zinc-blende GaAs [F-43m], B on Ga's site next to O on As's site, charge 0, spin 1/2, about C3v symmetry, nucleus: As with 1 B at 2.06 Å and 3 Ga at 2.47 to 2.49 Å, 2.06 Å from the atom with the most spin, mean of 3 alike / PBEsol on HSE06 geometries (remark: this charge is never the stable one; the isotropic part lacks core polarization; in a test radical the isotropic part was over 25% off the all-electron value) / ⁷⁵As isotropic hyperfine coupling constant a_iso -18.2 MHz / ⁷⁵As dipolar hyperfine coupling A_dip (A∥ = A_iso + 2A_dip) 2.00 MHz